DFT results

[LAK on r2SCAN geometries] a-In-Ga-O (cation ratio In:Ga = 1:5), In atom (bonded to 6 O; 2.84 Å from the defect) at interstitial H (charge +1; as a hydroxyl; nearest metals Ga at 2.3 Å, Ga at 2.5 Å, In at 2.8 Å, Ga at 2.8 Å and In at 3.3 Å) (remark: such values missed their lab check, which had only other elements; a learned potential made the glass; includes a lasting rearrangement of the glass): nuclear quadrupole interaction constant C_Q(¹¹⁵In) = 226 MHz
[HSE06 on r2SCAN geometries] amorphous InGaZnO4 quenched at 270 K/ps, In atom (with a share of the trapped electrons; neighbours O at 2.08, 2.10 and 2.23 Å; nearest metal Zn at 2.66 Å; 1.57 Å from the defect) at an O vacancy with one H 3.5 Å away (charge -1; as H on metal; the missing O was bonded to 1 In and 3 Zn; the metals nearest to the vacant site are In at 1.6 Å, In at 1.8 Å, Zn at 2.0 Å, Zn at 3.6 Å and In at 3.9 Å) (remark: such values missed their lab check, which had only other elements; a learned potential made the glass; metals trap two of the electrons, and in HSE06 such forms are almost never as stable as charge +1; includes a lasting rearrangement of the glass): nuclear quadrupole interaction constant C_Q(¹¹⁵In) = 346 MHz, quadrupolar asymmetry parameter ηQ = 0.88
[LAK on r2SCAN geometries] a-In-Ga-O (cation ratio In:Ga = 3:1), In atom (bonded to 5 O; 2.54 Å from the defect) at interstitial H (charge +1; as a hydroxyl; nearest metals In at 2.5 Å, In at 2.7 Å, In at 2.9 Å, In at 3.2 Å and In at 3.3 Å) (remark: such values missed their lab check, which had only other elements; a learned potential made the glass; the sign means little, as η is near 1): nuclear quadrupole interaction constant C_Q(¹¹⁵In) = 263 MHz
[LAK on r2SCAN geometries] a-In-Ga-O (cation ratio In:Ga = 1:2), In atom (bonded to 5 O; 3.17 Å from the defect) at an O vacancy (charge 0; the missing O was bonded to 1 In and 2 Ga; nearest metals Ga at 1.5 Å, In at 1.9 Å, Ga at 2.4 Å, In at 3.2 Å and Ga at 3.6 Å) (remark: such values missed their lab check, which had only other elements; a learned potential made the glass): nuclear quadrupole interaction constant C_Q(¹¹⁵In) = -269 MHz
[HSE06 on r2SCAN geometries] amorphous InGaZnO_x (In/Ga/Zn molar ratio 4/1/1), In atom (bonded to 6 O at 2.10 to 2.44 Å), melt-quench model no. 6, without defects (remark: such values missed their lab check, which had only other elements; a learned potential made the glass): nuclear quadrupole interaction constant C_Q(¹¹⁵In) = -128 MHz
[HSE06 on r2SCAN geometries] a-In-Ga-O (cation ratio In:Ga = 2:1), In atom (bonded to 6 O; 3.89 Å from the defect) at an O vacancy (charge 0; the missing O was bonded to 2 In and 1 Ga; nearest metals Ga at 1.5 Å, In at 1.9 Å, In at 2.4 Å, In at 3.2 Å and Ga at 3.3 Å) (remark: such values missed their lab check, which had only other elements; a learned potential made the glass): nuclear quadrupole interaction constant C_Q(¹¹⁵In) = -370 MHz
[HSE06 on r2SCAN geometries] In2O3 in the amorphous phase, In atom (bonded to 6 O; 2.81 Å from the defect) at an O vacancy holding two H (charge +2; as one H on metal and a hydroxyl; the missing O was bonded to 4 In; nearest metals In at 2.0 Å, In at 2.3 Å, In at 2.4 Å, In at 2.9 Å and In at 4.0 Å) (remark: such values missed their lab check, which had only other elements; a learned potential made the glass): nuclear quadrupole interaction constant C_Q(¹¹⁵In) = -120 MHz
[LAK on r2SCAN geometries] a-In-Ga-O (cation ratio In:Ga = 1:1), In atom (with a share of the trapped electrons; neighbours O at 2.15, 2.17, 2.18 and 2.23 Å; nearest metal In at 2.96 Å; 3.28 Å from the defect) at interstitial H (charge -1; as a hydroxyl; nearest metals Ga at 2.4 Å, In at 2.5 Å, In at 2.6 Å, Ga at 3.1 Å and In at 3.2 Å) (remark: such values missed their lab check, which had only other elements; a learned potential made the glass; metals trap two of the electrons, and in HSE06 such forms are almost never as stable as charge +1; includes a lasting rearrangement of the glass): nuclear quadrupole interaction constant C_Q(¹¹⁵In) = 187 MHz, quadrupolar asymmetry parameter ηQ = 0.33
[r²SCAN] amorphous InGaZnO_x (In/Ga/Zn molar ratio 1/4/1), In atom (bonded to 5 O at 2.01 to 2.19 Å), melt-quench model no. 3, without defects (remark: such values missed their lab check, which had only other elements; a learned potential made the glass): nuclear quadrupole interaction constant C_Q(¹¹⁵In) = 283 MHz, quadrupolar asymmetry parameter ηQ = 0.72
[LAK on r2SCAN geometries] amorphous InGaZnO_x (In/Ga/Zn molar ratio 3/2/1), In atom (neighbours O at 2.05, 2.10, 2.15, 2.17, 2.18 and 2.47 Å; nearest metal Ga at 3.20 Å; 3.32 Å from the defect) at interstitial H (charge +1; as a hydroxyl; nearest metals Ga at 2.4 Å, In at 2.6 Å, Ga at 2.7 Å, Ga at 2.7 Å and In at 3.2 Å) (remark: such values missed their lab check, which had only other elements; a learned potential made the glass): nuclear quadrupole interaction constant C_Q(¹¹⁵In) = 236 MHz, quadrupolar asymmetry parameter ηQ = 0.19
[r²SCAN] amorphous InGaZnO_x (In/Ga/Zn molar ratio 10/1/1), In atom (bonded to 6 O; 2.89 Å from the defect) at interstitial H (charge -1; as a hydroxyl; nearest metals In at 2.6 Å, In at 2.6 Å, In at 2.8 Å, In at 2.9 Å and Zn at 2.9 Å) (remark: such values missed their lab check, which had only other elements; a learned potential made the glass; metals trap two of the electrons, and in HSE06 such forms are almost never as stable as charge +1; includes a lasting rearrangement of the glass): nuclear quadrupole interaction constant C_Q(¹¹⁵In) = 308 MHz, quadrupolar asymmetry parameter ηQ = 0.55
[r²SCAN] a-In-Zn-O (cation ratio In:Zn = 2:1), In atom (bonded to 5 O; to 6 O without the defect; 2.81 Å from the defect) at an O vacancy holding one H (charge +1; as H on metal; the missing O was bonded to 3 In and 1 Zn; nearest metals Zn at 2.0 Å, In at 2.1 Å, In at 2.2 Å, In at 2.8 Å and In at 3.5 Å) (remark: such values missed their lab check, which had only other elements; a learned potential made the glass; the sign means little, as η is near 1): nuclear quadrupole interaction constant C_Q(¹¹⁵In) = 280 MHz, quadrupolar asymmetry parameter ηQ = 0.92